First-principles data

m-ZrO₂, Cl_{O}–Oᵢ pair, O site (3 × Zr, 2.05–2.16 Å), q = -1 by r2SCAN meta-GGA (remark: such values missed their lab check) -> initial-state O 1s core-level binding energy shift relative to the pristine crystal for an atom 1.4 Å from the defect center -0.88 eV, initial-state O 1s core-level binding energy shift relative to the pristine crystal for an atom 2.5 Å from the defect center -0.24 eV, initial-state O 1s core-level binding energy shift relative to the pristine crystal for an atom 2.6 Å from the defect center -0.02 eV, initial-state O 1s core-level binding energy shift relative to the pristine crystal for an atom 2.9 Å from the defect center -0.07 eV, initial-state O 1s BE shift vs. pristine bulk (one atom at 3.1 Å from the defect center, lower-valued of 2 distinct environments there) -0.37 eV, initial-state O 1s core-level binding energy shift relative to the pristine crystal for an atom 3.1 Å from the defect center (higher value of 2 inequivalent site types at that distance) -0.26 eV
InGaZnO₄ (P2/m), Li_{Zn}–Hᵢ pair, row-ordered Ga/Zn, charge state 0 by r2SCAN meta-GGA (remark: such values missed their lab check) -> initial-state O 1s core-level binding energy shift relative to the pristine crystal for an atom 1.4 Å from the defect center 0.75 eV, initial-state O 1s core-level binding energy shift relative to the pristine crystal for an atom 1.7 Å from the defect center -0.26 eV, initial-state O 1s core-level shift (CLS) in binding energy vs. pristine bulk, mean over 2 atoms 2.4 Å from the defect centre -0.54 eV, initial-state O 1s core-level binding energy shift relative to the pristine crystal for an atom 2.6 Å from the defect center -0.05 eV, initial-state O 1s core-level binding energy shift relative to the pristine crystal for an atom 3.3 Å from the defect center -0.07 eV, initial-state O 1s core-level binding energy shift relative to the pristine crystal for an atom 3.4 Å from the defect center -0.06 eV